Simulation summary

1. monoclinic Ru2Sc5 in #15: r2SCAN meta-GGA reflectance at 450 nm 54 %, reflectance at 550 nm 53 %, reflectance at 633 nm 51 %, reflectance at 650 nm 51 %